Computed values

Q: What does r²SCAN give for Y3Pd2Ga4 in C2/m?
A: The hyperbolic spectral bandwidth Δ(ħω) is 0.00 eV and the average interband ε₂ between 800 and 2500 nm is 38.

Q: What does r²SCAN give for hexagonal CaZnGa in P-6m2, hexagonal?
A: The hyperbolic spectral bandwidth Δ(ħω) is 0.00 eV and the average interband ε₂ between 800 and 2500 nm is 16.

Q: What does r²SCAN give for Y2Pd4InSi3 in P-4m2?
A: The hyperbolic spectral bandwidth Δ(ħω) is 0.00 eV and the average interband ε₂ between 800 and 2500 nm is 27.

Q: What does r²SCAN give for orthorhombic ScZr<sub>2</sub>Sn in Cmcm, orthorhombic?
A: The hyperbolic spectral bandwidth Δ(ħω) is 0.00 eV and the average interband ε₂ between 800 and 2500 nm is 40.

Task: estimate the r²SCAN result for Ca2Ni3PdSb4 in P-4m2.
Answer: hyperbolic spectral bandwidth Δ(ħω) 0.00 eV and average interband ε₂ between 800 and 2500 nm 31

Q: What does r²SCAN give for tetragonal Sr<sub>2</sub>Au<sub>4</sub>In<sub>3</sub>Bi in P-4m2, tetragonal?
A: The hyperbolic spectral bandwidth Δ(ħω) is 0.00 eV and the average interband ε₂ between 800 and 2500 nm is 40.

Task: estimate the r²SCAN result for tetragonal LaMg<sub>8</sub>Ag<sub>4</sub> in I4/mmm, tetragonal.
Answer: hyperbolic spectral bandwidth Δ(ħω) 0.00 eV and average interband ε₂ between 800 and 2500 nm 47

Task: estimate the r²SCAN result for orthorhombic SrNi<sub>5</sub>Sn<sub>2</sub> in Immm, orthorhombic.
Answer: hyperbolic spectral bandwidth Δ(ħω) 0.00 eV and average interband ε₂ between 800 and 2500 nm 39

Task: estimate the r²SCAN result for tetragonal Sr<sub>2</sub>Ir<sub>3</sub>InSn<sub>4</sub> in P-4m2, tetragonal.
Answer: hyperbolic spectral bandwidth Δ(ħω) 0.00 eV and average interband ε₂ between 800 and 2500 nm 32

Task: estimate the r²SCAN result for monoclinic Sc<sub>6</sub>As<sub>3</sub>P<sub>2</sub>Se in C2/m, monoclinic.
Answer: hyperbolic spectral bandwidth Δ(ħω) 0.00 eV and average interband ε₂ between 800 and 2500 nm 4.6

Q: What does r²SCAN give for orthorhombic BaYPt<sub>10</sub> in Pmmm, orthorhombic?
A: The hyperbolic spectral bandwidth Δ(ħω) is 0.00 eV and the average interband ε₂ between 800 and 2500 nm is 46.

Task: estimate the r²SCAN result for LaNi5Cu7 in Imm2.
Answer: hyperbolic spectral bandwidth Δ(ħω) 0.00 eV and average interband ε₂ between 800 and 2500 nm 46

Q: What does r2SCAN+rVV10 give for rhombohedral TiSb<sub>3</sub>S<sub>8</sub> in R-3m, rhombohedral?
A: The hyperbolic spectral bandwidth Δ(ħω) is 0.36 eV and the average interband ε₂ between 800 and 2500 nm is 7.5.

Task: estimate the r²SCAN result for LaRh3Sn2 in P6/mmm.
Answer: hyperbolic spectral bandwidth Δ(ħω) 0.00 eV and average interband ε₂ between 800 and 2500 nm 31

Task: estimate the r²SCAN result for rhombohedral Sc<sub>4</sub>Ru<sub>2</sub>PtIn in R-3m, rhombohedral.
Answer: hyperbolic spectral bandwidth Δ(ħω) 0.00 eV and average interband ε₂ between 800 and 2500 nm 51

Task: estimate the r²SCAN result for HfNbZn6 in P4/mmm.
Answer: hyperbolic spectral bandwidth Δ(ħω) 0.00 eV and average interband ε₂ between 800 and 2500 nm 26